Relaxed structures from a DFT study of a free-standing (010) film of 6 cation layers cut from polar orthorhombic (Pca21) HfO2; polar axis c, 2×1 cell, bare, doped with 2 N for O and 1 O vacancy per 53 Å² cell

They can include metastable forms, forms that only their symmetry keeps from distorting, and reference structures, such as a clean host or a free molecule. Many lattices were held, and may come from another functional. Learned potentials proposed many of the starting structures, and made any amorphous part.

A film (24 Hf, 2 N and 45 O atoms), relaxed in r2SCAN+rVV10:
71
Lattice="10.0762 0 0 0 5.2247 0 0 0 28.8" pbc="T T F"
O 2.352 3.288 7.041
O 9.572 3.277 6.983
O 7.345 1.078 7.206
O 4.544 0.962 7.392
Hf 0.853 4.222 7.983
Hf 8.603 2.142 8.252
Hf 3.588 2.425 8.273
Hf 6.095 0.239 8.441
O 9.786 0.525 8.829
O 7.459 3.825 9.149
O 4.894 3.817 9.154
O 2.401 1.353 9.546
O 10.012 3.165 9.547
O 2.329 4 9.477
O 7.445 1.191 9.86
O 4.953 1.322 9.855
Hf 8.799 4.852 10.555
Hf 3.631 5.099 10.59
Hf 6.185 2.785 10.66
Hf 1.483 2.639 10.855
O 7.977 3.268 11.632
O 0.528 4.511 11.569
O 5.513 4.54 11.591
O 3.173 3.39 11.736
O 2.837 0.868 12.191
O 0.352 1.856 12.305
O 8.104 0.567 12.367
O 5.58 1.91 12.444
Hf 1.106 0.137 13.302
Hf 6.278 0.113 13.298
Hf 8.669 2.369 13.32
Hf 3.768 2.395 13.417
O 9.97 3.806 14.229
O 2.429 3.945 14.193
O 7.445 3.924 14.345
O 4.987 3.811 14.368
O 2.426 1.264 14.649
O 9.983 1.216 14.675
O 7.46 1.324 14.725
O 4.98 1.17 14.781
Hf 1.19 2.751 15.604
Hf 3.666 4.986 15.584
Hf 8.772 4.995 15.647
Hf 6.243 2.737 15.773
O 3.118 3.018 16.415
O 8.062 3.28 16.64
O 0.563 4.515 16.565
O 5.444 4.448 16.812
O 8.116 0.719 17.322
O 0.548 1.889 17.29
O 3.081 0.021 17.477
O 5.49 2.023 17.68
Hf 1.212 0.235 18.329
Hf 3.851 3.405 18.292
Hf 6.364 0.279 18.366
Hf 8.849 2.417 18.393
O 0.03 3.932 19.114
O 2.836 1.843 19.247
O 7.672 4 19.196
O 7.424 1.5 19.749
N 5.079 4.49 19.668
N 0.027 1.306 19.814
O 2.44 4.333 19.785
Hf 6.375 3.161 20.638
Hf 8.958 4.961 20.62
Hf 3.608 0.684 20.703
Hf 1.248 2.768 20.658
O 5.057 1.836 21.271
O 0.143 3.968 21.729
O 2.236 1.5 21.817
O 7.399 4.313 21.774

A film (24 Hf, 2 N and 45 O atoms), relaxed in r2SCAN+rVV10:
71
Lattice="10.0762 0 0 0 5.2247 0 0 0 29.3" pbc="T T F"
O 9.644 3.319 7.017
O 2.418 3.322 7.09
O 7.4 1.119 7.226
O 4.593 1 7.422
Hf 0.923 4.253 8.027
Hf 8.661 2.181 8.27
Hf 3.644 2.452 8.326
Hf 6.146 0.271 8.459
O 9.856 0.567 8.85
O 4.952 3.846 9.177
O 7.524 3.866 9.157
O 2.39 4.035 9.537
O 2.454 1.391 9.615
O 10.074 3.204 9.592
O 7.497 1.228 9.863
O 5.002 1.344 9.889
Hf 8.883 4.887 10.559
Hf 6.243 2.81 10.661
Hf 3.664 5.143 10.661
Hf 1.546 2.679 10.932
O 8.028 3.328 11.643
O 5.526 4.569 11.595
O 0.575 4.533 11.662
O 3.198 3.453 11.842
O 8.169 0.632 12.312
O 2.884 0.92 12.28
O 0.433 1.869 12.361
O 5.67 2.017 12.461
Hf 6.384 0.132 13.208
Hf 8.752 2.398 13.299
Hf 1.227 0.116 13.4
Hf 3.831 2.433 13.525
O 10.004 3.777 14.288
O 7.452 3.94 14.33
O 2.504 4.005 14.36
O 5.003 0.933 14.534
O 10.03 1.152 14.691
O 7.531 1.326 14.66
O 4.952 3.623 14.793
O 2.559 1.382 14.897
Hf 1.158 2.743 15.683
Hf 8.706 4.998 15.672
Hf 6.361 2.555 15.801
Hf 3.88 5.132 15.953
O 8.023 3.253 16.698
O 0.321 4.405 16.658
O 2.694 3.612 16.863
O 5.274 1.357 17.019
O 7.822 0.694 17.279
O 0.433 1.686 17.272
O 5.274 3.996 17.349
O 2.962 0.898 17.674
Hf 1.318 5.095 18.223
Hf 3.987 2.636 18.26
Hf 8.822 2.24 18.378
Hf 6.305 0.148 18.704
O 0.031 3.663 19.206
O 7.62 3.787 19.252
O 2.623 3.721 19.461
O 0.391 1.019 19.73
N 5.032 1.568 19.654
N 7.784 1.209 19.939
O 5.288 4.237 20.272
Hf 1.359 2.662 20.633
Hf 8.971 4.759 20.631
Hf 6.578 2.684 20.906
Hf 4.375 0.574 21.252
O 2.619 1.407 21.48
O 0.454 3.944 21.721
O 7.74 3.927 21.89
O 5.625 1.584 22.283

A film (24 Hf, 2 N and 45 O atoms), relaxed in r2SCAN+rVV10:
71
Lattice="10.0762 0 0 0 5.2247 0 0 0 29.1" pbc="T T F"
O 9.663 3.349 7.008
O 2.442 3.347 7.074
O 7.436 1.146 7.23
O 4.631 1.025 7.423
Hf 0.945 4.293 8.007
Hf 8.694 2.21 8.274
Hf 3.679 2.488 8.308
Hf 6.187 0.301 8.466
O 9.886 0.6 8.857
O 4.986 3.878 9.18
O 7.552 3.892 9.171
O 2.417 4.077 9.507
O 2.495 1.425 9.594
O 0.025 3.242 9.574
O 7.538 1.255 9.876
O 5.046 1.383 9.883
Hf 8.895 4.921 10.584
Hf 3.724 5.164 10.624
Hf 6.284 2.842 10.683
Hf 1.562 2.718 10.882
O 0.613 4.577 11.629
O 5.607 4.597 11.607
O 8.079 3.333 11.654
O 3.252 3.451 11.767
O 2.943 0.907 12.246
O 8.197 0.642 12.368
O 0.471 1.921 12.351
O 5.694 1.973 12.467
Hf 6.376 0.156 13.308
Hf 8.789 2.424 13.334
Hf 1.215 0.195 13.369
Hf 3.85 2.45 13.434
O 10.064 3.861 14.3
O 2.532 4.023 14.276
O 5.072 3.855 14.375
O 7.579 3.993 14.359
O 5.06 1.184 14.743
O 7.591 1.347 14.745
O 10.069 1.259 14.707
O 2.524 1.396 14.724
Hf 1.205 2.824 15.684
Hf 6.389 2.76 15.657
Hf 3.746 5.045 15.67
Hf 8.88 5.072 15.776
O 2.979 3.322 16.648
O 0.652 4.623 16.635
O 8.13 3.316 16.704
O 5.401 4.243 16.871
O 5.792 1.707 17.31
O 0.494 1.937 17.335
O 3.142 0.688 17.402
O 8.149 0.61 17.528
Hf 4.076 2.486 18.072
Hf 1.324 0.39 18.439
Hf 8.786 2.405 18.48
Hf 6.307 5.146 18.478
O 0.063 4.022 19.108
O 4.947 1.1 19.55
O 2.6 2.02 19.499
O 4.917 3.745 19.465
N 7.526 3.786 19.583
O 7.455 1.197 19.926
N 0.036 1.403 19.85
O 2.305 4.649 20.27
Hf 8.953 5.025 20.433
Hf 6.084 2.506 20.543
Hf 1.121 2.976 20.788
Hf 3.413 0.924 21.049
O 9.789 3.963 21.821
O 5.018 1.801 22.014
O 2.123 1.901 22.092

A film (24 Hf, 2 N and 45 O atoms), relaxed in r2SCAN+rVV10:
71
Lattice="10.0762 0 0 0 5.2247 0 0 0 28.9" pbc="T T F"
O 9.614 3.523 6.984
O 2.379 3.501 7.079
O 7.353 1.328 7.179
O 4.534 1.177 7.382
Hf 0.892 4.451 8.002
Hf 8.618 2.382 8.223
Hf 3.601 2.622 8.315
Hf 6.103 0.458 8.406
O 9.828 0.777 8.811
O 4.916 4.021 9.136
O 7.488 4.065 9.101
O 2.352 4.238 9.528
O 2.419 1.593 9.641
O 10.029 3.413 9.568
O 7.457 1.423 9.806
O 4.967 1.521 9.835
Hf 8.846 5.101 10.519
Hf 3.646 0.096 10.649
Hf 6.212 3.001 10.609
Hf 1.481 2.899 10.916
O 5.504 4.748 11.543
O 7.983 3.565 11.604
O 0.517 4.746 11.672
O 3.148 3.608 11.843
O 8.191 0.938 12.228
O 2.884 1.012 12.301
O 0.48 2.101 12.44
O 5.592 2.17 12.37
Hf 6.43 0.358 13.115
Hf 8.73 2.677 13.304
Hf 1.189 0.334 13.428
Hf 3.816 2.535 13.468
O 7.572 4.278 14.169
O 10.056 4.009 14.364
O 2.51 4.128 14.444
O 5.028 1.021 14.515
O 7.455 1.656 14.588
O 9.965 1.381 14.739
O 5.013 3.684 14.663
O 2.475 1.528 14.84
Hf 8.568 0.04 15.644
Hf 1.183 2.928 15.68
Hf 3.926 5.065 15.823
Hf 6.055 2.48 15.995
O 7.668 3.637 16.623
O 4.373 1.61 16.854
O 10.012 4.262 16.897
O 2.475 3.991 17.097
N 7.536 1.096 17.226
O 0.522 1.651 17.261
N 5.156 4.111 17.265
Hf 8.854 2.646 17.901
Hf 3.907 2.942 18.461
Hf 1.128 5.17 18.457
Hf 6.461 5.143 18.554
O 2.591 1.356 19.073
O 5.143 1.398 19.282
O 7.59 3.541 19.295
O 0 3.599 19.302
O 2.502 4.001 19.785
O 0.064 0.903 19.938
O 5.05 3.924 20.037
O 7.5 0.806 20.251
Hf 3.81 0.397 20.65
Hf 1.264 2.459 20.689
Hf 8.843 4.493 20.815
Hf 6.345 2.379 20.89
O 2.384 1.231 21.703
O 0.252 3.641 21.841
O 5.111 1.238 21.867
O 7.516 3.548 21.916

A film (24 Hf, 2 N and 45 O atoms), relaxed in r2SCAN+rVV10:
71
Lattice="10.0762 0 0 0 5.2247 0 0 0 28.9" pbc="T T F"
O 9.672 3.42 7.018
O 2.435 3.439 7.079
O 7.416 1.232 7.215
O 4.606 1.096 7.383
Hf 0.947 4.354 8.032
Hf 8.676 2.288 8.262
Hf 3.655 2.538 8.302
Hf 6.153 0.372 8.433
O 9.878 0.675 8.834
O 4.967 3.937 9.117
O 7.551 3.972 9.141
O 2.407 4.125 9.541
O 2.458 1.498 9.608
O 0.008 3.31 9.612
O 5.004 1.446 9.843
O 7.515 1.336 9.855
Hf 8.924 5.004 10.541
Hf 3.669 0.02 10.65
Hf 6.249 2.919 10.61
Hf 1.568 2.786 10.954
O 5.534 4.676 11.512
O 7.979 3.533 11.691
O 0.597 4.68 11.667
O 3.218 3.557 11.861
O 2.843 1.009 12.243
O 8.277 0.82 12.278
O 0.473 2.052 12.446
O 5.688 2.092 12.38
Hf 6.501 0.21 13.084
Hf 8.735 2.577 13.334
Hf 1.203 0.295 13.44
Hf 3.871 2.438 13.477
O 4.961 0.802 14.295
O 10.003 3.987 14.285
O 2.506 4.112 14.433
O 7.446 4.082 14.378
O 7.474 1.484 14.593
O 10 1.386 14.764
O 4.98 3.506 14.751
O 2.528 1.501 14.9
Hf 1.157 2.946 15.672
Hf 8.662 5.185 15.681
Hf 4.008 5.056 15.758
Hf 6.376 2.603 15.991
O 0.339 4.624 16.647
O 4.685 1.573 16.825
O 8.121 3.462 16.756
O 2.664 3.974 17.102
N 7.639 1.006 17.229
N 5.367 4.118 17.221
O 0.56 1.862 17.354
Hf 1.28 0.03 18.315
Hf 8.847 2.299 18.342
Hf 4.047 2.981 18.357
Hf 6.438 0.02 18.529
O 2.722 1.445 19.004
O 0.042 3.818 19.179
O 5.241 1.521 19.331
O 7.635 3.735 19.331
O 2.609 4.118 19.744
O 0.133 1.114 19.802
O 5.112 4.053 20.024
O 7.726 1.183 20.065
Hf 3.888 0.534 20.637
Hf 1.37 2.645 20.572
Hf 8.934 4.707 20.731
Hf 6.415 2.604 20.899
O 2.454 1.425 21.636
O 0.313 3.799 21.727
O 5.239 1.359 21.849
O 7.567 3.852 21.882

A film (24 Hf, 2 N and 45 O atoms), relaxed in r2SCAN+rVV10:
71
Lattice="10.0762 0 0 0 5.2247 0 0 0 28.9" pbc="T T F"
O 9.664 3.431 7.018
O 2.429 3.419 7.098
O 7.406 1.241 7.219
O 4.593 1.091 7.407
Hf 0.944 4.362 8.03
Hf 8.671 2.294 8.262
Hf 3.655 2.54 8.331
Hf 6.154 0.372 8.443
O 9.879 0.687 8.839
O 7.546 3.977 9.143
O 4.968 3.937 9.153
O 2.407 4.153 9.547
O 0.006 3.325 9.604
O 2.469 1.514 9.654
O 7.516 1.337 9.856
O 5.015 1.44 9.861
Hf 8.911 5.01 10.549
Hf 6.255 2.917 10.635
Hf 3.683 0.023 10.675
Hf 1.546 2.817 10.949
O 5.543 4.668 11.558
O 8.011 3.497 11.667
O 0.592 4.683 11.678
O 3.207 3.546 11.869
O 8.254 0.806 12.288
O 2.9 0.97 12.311
O 0.492 2.033 12.441
O 5.663 2.084 12.394
Hf 6.482 0.232 13.137
Hf 8.757 2.575 13.334
Hf 1.217 0.286 13.452
Hf 3.862 2.465 13.498
O 10.028 3.969 14.295
O 7.483 4.091 14.344
O 5.064 0.95 14.458
O 2.52 4.11 14.457
O 7.52 1.501 14.604
O 5.008 3.618 14.694
O 10.023 1.366 14.766
O 2.544 1.505 14.921
Hf 1.152 2.937 15.694
Hf 8.653 5.171 15.687
Hf 3.996 5.077 15.784
Hf 6.302 2.564 15.957
O 8.067 3.437 16.733
O 0.306 4.6 16.671
O 4.626 1.594 16.87
O 2.64 3.995 17.121
N 7.604 0.983 17.226
N 5.334 4.112 17.217
O 0.527 1.851 17.359
Hf 1.245 0.03 18.337
Hf 8.8 2.304 18.322
Hf 4.012 2.993 18.382
Hf 6.401 0.018 18.535
O 2.682 1.455 19.024
O 0.005 3.807 19.188
O 5.202 1.52 19.346
O 7.597 3.733 19.327
O 0.096 1.108 19.813
O 2.568 4.125 19.765
O 5.076 4.054 20.031
O 7.687 1.18 20.062
Hf 1.328 2.641 20.586
Hf 3.85 0.539 20.655
Hf 8.898 4.704 20.73
Hf 6.381 2.599 20.905
O 2.418 1.43 21.654
O 0.272 3.8 21.736
O 5.205 1.361 21.864
O 7.529 3.852 21.882

A film (24 Hf, 2 N and 45 O atoms), relaxed in r2SCAN+rVV10:
71
Lattice="10.0762 0 0 0 5.2247 0 0 0 28.9" pbc="T T F"
O 2.374 3.509 7.044
O 9.607 3.457 6.989
O 7.37 1.269 7.185
O 4.556 1.164 7.347
Hf 0.872 4.413 7.997
Hf 8.622 2.325 8.244
Hf 3.604 2.61 8.257
Hf 6.099 0.42 8.397
O 9.814 0.718 8.836
O 4.899 4.005 9.107
O 7.482 4.01 9.107
O 2.337 4.201 9.502
O 2.41 1.567 9.561
O 10.026 3.359 9.57
O 7.45 1.358 9.831
O 4.956 1.506 9.801
Hf 8.814 5.029 10.547
Hf 3.623 0.096 10.597
Hf 6.206 2.956 10.596
Hf 1.494 2.842 10.889
O 5.493 4.716 11.516
O 7.999 3.44 11.594
O 0.513 4.71 11.643
O 3.106 3.672 11.809
O 2.812 1.098 12.204
O 8.131 0.755 12.334
O 5.605 2.117 12.34
O 0.4 2.072 12.381
Hf 6.263 0.224 13.216
Hf 8.677 2.516 13.288
Hf 1.155 0.336 13.354
Hf 3.826 2.659 13.416
O 7.498 4.027 14.224
O 9.986 3.977 14.331
O 2.423 4.216 14.423
O 4.986 1.26 14.452
N 4.982 4.015 14.497
O 7.44 1.448 14.721
O 9.989 1.361 14.738
O 2.512 1.587 14.789
Hf 1.214 2.95 15.632
Hf 8.614 5.106 15.606
Hf 3.87 0.048 15.699
Hf 6.113 2.801 15.667
O 4.567 1.861 16.732
N 7.57 3.721 16.842
O 0.034 4.264 16.862
O 2.57 4.032 17.05
O 0.7 1.676 17.243
O 5.094 4.424 17.236
O 7.969 1.009 17.369
Hf 9.01 2.691 17.899
Hf 4.051 2.952 18.373
Hf 1.277 5.209 18.401
Hf 6.72 5.008 18.476
O 2.778 1.392 18.974
O 5.347 1.409 19.163
O 0.191 3.64 19.275
O 7.826 3.472 19.381
O 2.708 4.028 19.746
O 0.264 0.921 19.946
O 5.302 3.925 19.852
O 7.672 0.739 20.162
Hf 4.024 0.406 20.52
Hf 1.466 2.48 20.644
Hf 6.555 2.332 20.818
Hf 9.031 4.475 20.839
O 2.644 1.274 21.607
O 5.332 1.167 21.775
O 0.449 3.616 21.835
O 7.687 3.502 21.911

A film (24 Hf, 2 N and 45 O atoms), relaxed in r2SCAN+rVV10:
71
Lattice="10.0762 0 0 0 5.2247 0 0 0 28.9" pbc="T T F"
O 9.638 3.448 6.988
O 2.408 3.487 7.043
O 7.387 1.271 7.196
O 4.579 1.139 7.369
Hf 0.909 4.398 7.992
Hf 8.649 2.323 8.245
Hf 3.628 2.593 8.27
Hf 6.13 0.413 8.417
O 9.846 0.71 8.817
O 4.932 3.99 9.114
O 7.515 4.007 9.115
O 2.366 4.177 9.498
O 2.43 1.551 9.565
O 10.054 3.352 9.576
O 7.49 1.364 9.844
O 4.985 1.496 9.825
Hf 8.891 5.03 10.537
Hf 3.64 0.07 10.596
Hf 6.234 2.957 10.598
Hf 1.529 2.838 10.911
O 5.513 4.718 11.515
O 8.009 3.498 11.624
O 0.565 4.721 11.641
O 3.169 3.629 11.808
O 2.838 1.082 12.185
O 8.199 0.81 12.316
O 0.439 2.089 12.415
O 5.667 2.138 12.371
Hf 6.388 0.272 13.112
Hf 8.724 2.575 13.307
Hf 1.191 0.352 13.435
Hf 3.778 2.533 13.443
O 7.45 4.069 14.256
O 5.046 1.107 14.427
O 9.99 4.011 14.351
O 2.474 4.13 14.364
O 4.942 3.858 14.575
O 7.475 1.494 14.689
O 9.955 1.385 14.754
N 2.513 1.501 14.832
Hf 1.248 2.891 15.627
Hf 8.614 5.129 15.628
Hf 3.821 0.059 15.685
Hf 6.175 2.739 15.714
O 4.619 1.845 16.729
N 7.559 3.743 16.85
O 0.009 4.282 16.892
O 2.564 4.019 17.045
O 5.09 4.423 17.238
O 7.873 1.07 17.319
O 0.651 1.674 17.273
Hf 9.004 2.708 17.906
Hf 4.049 2.959 18.363
Hf 1.266 5.206 18.402
Hf 6.696 5.023 18.477
O 2.773 1.392 18.959
O 5.336 1.42 19.169
O 0.183 3.637 19.29
O 7.816 3.494 19.382
O 2.705 4.028 19.742
O 5.294 3.933 19.851
O 0.269 0.913 19.964
O 7.678 0.762 20.142
Hf 4.018 0.412 20.517
Hf 1.461 2.485 20.647
Hf 6.55 2.343 20.817
Hf 9.028 4.484 20.843
O 2.649 1.287 21.607
O 5.338 1.162 21.771
O 0.44 3.616 21.84
O 7.676 3.516 21.912

A film (24 Hf, 2 N and 45 O atoms), relaxed in r2SCAN+rVV10:
71
Lattice="10.0762 0 0 0 5.2247 0 0 0 28.9" pbc="T T F"
O 0.14 3.54 6.981
O 7.699 1.34 7.095
O 2.956 3.68 7.063
O 4.99 1.188 7.277
Hf 9.023 2.41 8.028
Hf 1.459 4.514 8.064
Hf 6.454 0.459 8.345
Hf 3.963 2.517 8.257
O 0.067 0.776 8.524
O 7.757 3.996 8.94
O 2.711 1.065 9.139
O 5.211 4.043 9.124
O 0.239 3.499 9.578
O 2.712 3.702 9.598
O 7.875 1.43 9.709
O 5.29 1.48 9.897
Hf 9.169 5.111 10.241
Hf 3.872 5.175 10.521
Hf 6.636 3.006 10.593
Hf 1.583 2.587 10.932
O 0.51 0.837 11.302
O 8.156 3.979 11.577
O 5.458 4.375 11.705
O 3.058 1.41 11.9
O 2.796 4.061 11.983
O 7.057 1.732 12.214
O 0.45 3.35 12.391
Hf 1.431 0.108 13.197
Hf 8.818 2.547 13.288
Hf 6.271 0.212 13.359
Hf 3.532 2.815 13.538
O 9.665 0.637 13.825
O 7.481 3.948 14.181
N 4.871 1.392 14.326
O 2.014 1.73 14.313
O 5.02 4.015 14.422
N 2.485 4.285 14.663
O 7.497 1.287 14.769
O 9.764 3.231 14.898
Hf 6.225 2.727 15.54
Hf 8.737 4.976 15.671
Hf 3.86 0.168 15.765
Hf 1.37 3.056 16.026
O 2.866 1.698 16.72
O 7.819 3.379 16.7
O 0.382 4.813 16.668
O 5.18 4.181 16.942
O 5.399 1.575 17.027
O 7.936 0.706 17.411
O 0.335 1.998 17.456
O 2.637 4.253 17.476
Hf 3.974 2.776 18.132
Hf 6.174 0.136 18.438
Hf 8.647 2.416 18.364
Hf 1.181 0.301 18.453
O 7.433 3.88 19.246
O 9.924 4.03 19.172
O 2.436 1.896 19.316
O 4.857 1.391 19.39
O 4.885 4.022 19.625
O 7.361 1.355 19.868
O 9.924 1.359 19.926
O 2.195 4.611 20.209
Hf 8.624 4.935 20.649
Hf 1.06 2.978 20.74
Hf 6.112 2.806 20.784
Hf 3.453 0.873 20.887
O 7.108 4.187 21.731
O 9.881 4.006 21.815
O 4.971 1.7 21.908
O 2.161 1.877 21.919

A film (24 Hf, 2 N and 45 O atoms), relaxed in r2SCAN+rVV10:
71
Lattice="10.0762 0 0 0 5.2247 0 0 0 28.7" pbc="T T F"
O 5.027 1.37 6.996
O 7.826 1.432 7.02
O 2.782 3.794 7.018
O 10.069 3.841 7.021
Hf 3.928 2.589 8.046
Hf 6.444 0.552 8.122
Hf 8.969 2.62 8.065
Hf 1.41 4.655 8.14
O 0.135 1.115 8.921
O 2.676 1.075 8.894
O 5.165 4.1 8.872
O 7.737 4.148 8.884
O 5.212 1.559 9.536
O 7.715 1.492 9.596
O 0.183 3.654 9.578
O 2.673 3.709 9.598
Hf 3.912 0.02 10.374
Hf 1.413 2.199 10.444
Hf 6.47 3.008 10.384
Hf 8.99 5.203 10.404
O 5.726 4.744 11.295
O 0.719 0.478 11.383
O 3.189 1.699 11.401
O 8.23 3.556 11.413
O 8.282 0.923 12.097
O 5.829 2.166 12.114
O 3.209 4.373 12.099
O 0.716 3.082 12.23
Hf 6.485 0.322 13
Hf 8.973 2.585 13.116
Hf 3.928 2.661 13.061
Hf 1.426 4.835 13.193
O 7.77 4.114 13.948
O 2.629 1.175 14.043
O 5.313 4.044 14.114
O 0.14 1.083 14.197
O 5.109 1.328 14.274
O 7.656 1.439 14.48
N 2.741 3.708 14.546
O 0.13 3.757 14.661
Hf 3.923 5.218 15.303
Hf 1.464 2.314 15.418
Hf 6.431 2.802 15.429
Hf 8.797 5.167 15.504
N 8.055 3.431 16.435
O 2.736 1.088 16.683
O 4.999 4.132 16.738
O 5.311 1.612 16.784
O 0.112 1.18 16.861
O 7.684 0.73 17.096
O 2.123 3.685 17.192
Hf 3.831 2.625 17.85
Hf 8.615 2.314 18.042
Hf 1.325 0.095 18.225
Hf 6.043 0.056 18.152
O 9.938 3.863 18.778
O 7.371 3.782 18.948
O 4.731 1.234 19.146
O 2.362 1.731 19.131
O 4.79 3.84 19.314
O 9.913 1.205 19.586
O 7.3 1.271 19.592
O 2.186 4.45 19.984
Hf 8.541 4.833 20.292
Hf 6.051 2.715 20.486
Hf 0.98 2.814 20.458
Hf 3.394 0.768 20.718
O 7.009 4.145 21.406
O 9.761 3.858 21.463
O 2.05 1.747 21.704
O 4.903 1.652 21.663
